First-principles data

With DFT-r2SCAN, we obtain for VCr2Ru (No. 216) a volume-normalized absorption cross section of a small nanosphere in water (400–700 nm) of 8.2 μm²/μm³ and a volume-normalized absorption cross section of a small nanosphere in water (700–1350 nm) of 3.0 μm²/μm³. With DFT-r2SCAN, we obtain for ZnIn14Sn (P4/mmm) a volume-normalized absorption cross section of a small nanosphere in water (400–700 nm) of 3.5 μm²/μm³ and a volume-normalized absorption cross section of a small nanosphere in water (700–1350 nm) of 1.0 μm²/μm³. With DFT-r2SCAN, we obtain for La3Pd4 (No. 63) a volume-normalized absorption cross section of a small nanosphere in water (400–700 nm) of 18 μm²/μm³ and a volume-normalized absorption cross section of a small nanosphere in water (700–1350 nm) of 6.2 μm²/μm³. With r²SCAN+rVV10, we obtain for BaSnSb (No. 129) a volume-normalized absorption cross section of a small nanosphere in water (400–700 nm) of 21 μm²/μm³ and a volume-normalized absorption cross section of a small nanosphere in water (700–1350 nm) of 9.1 μm²/μm³. With DFT-r2SCAN, we obtain for MgPd6Te (No. 123) a volume-normalized absorption cross section of a small nanosphere in water (400–700 nm) of 15 μm²/μm³ and a volume-normalized absorption cross section of a small nanosphere in water (700–1350 nm) of 4.1 μm²/μm³. Calculations on BaMg6Ge2 (P4/mmm) with DFT-r2SCAN yield a volume-normalized absorption cross section of a small nanosphere in water (400–700 nm) of 13 μm²/μm³ and a volume-normalized absorption cross section of a small nanosphere in water (700–1350 nm) of 4.2 μm²/μm³. Calculations on La2Pd5Au12 (No. 166) with DFT-r2SCAN yield a volume-normalized absorption cross section of a small nanosphere in water (400–700 nm) of 17 μm²/μm³ and a volume-normalized absorption cross section of a small nanosphere in water (700–1350 nm) of 5.6 μm²/μm³. Calculations on BaSrAs3 (Cmmm) with r²SCAN+rVV10 yield a volume-normalized absorption cross section of a small nanosphere in water (400–700 nm) of 10 μm²/μm³ and a volume-normalized absorption cross section of a small nanosphere in water (700–1350 nm) of 10 μm²/μm³. Calculations on Ag3Bi3InSe8 (No. 166) with r²SCAN+rVV10 yield a volume-normalized absorption cross section of a small nanosphere in water (400–700 nm) of 7.5 μm²/μm³ and a volume-normalized absorption cross section of a small nanosphere in water (700–1350 nm) of 1.9 μm²/μm³. Calculations on V3MoCr2 (No. 123) with DFT-r2SCAN yield a volume-normalized absorption cross section of a small nanosphere in water (400–700 nm) of 8.3 μm²/μm³ and a volume-normalized absorption cross section of a small nanosphere in water (700–1350 nm) of 4.4 μm²/μm³. With DFT-r2SCAN, we obtain for Sc2NiPd (No. 225) a volume-normalized absorption cross section of a small nanosphere in water (400–700 nm) of 25 μm²/μm³ and a volume-normalized absorption cross section of a small nanosphere in water (700–1350 nm) of 8.2 μm²/μm³. With r²SCAN+rVV10, we obtain for NaCl-type yttrium monotelluride a volume-normalized absorption cross section of a small nanosphere in water (400–700 nm) of 31 μm²/μm³ and a volume-normalized absorption cross section of a small nanosphere in water (700–1350 nm) of 15 μm²/μm³.